β-cadmium oxalate
functional: HSE
calculated lowest direct bandgap: 5.21 eV
calculated electronic band gap Eg with SOC included: 5.13 eV